Task: estimate the r²SCAN+rVV10 result for double perovskite O6Sr2TaY.
Answer: formation energy -3.53 eV per atom

Task: estimate the r²SCAN result for Ti4PbC3 [P63/mmc].
Answer: root-mean-square Fermi velocity 4.21 10⁵ m/s, plasma frequency along a 3.59 eV, plasma frequency along b 3.59 eV and plasma frequency along c 3.02 eV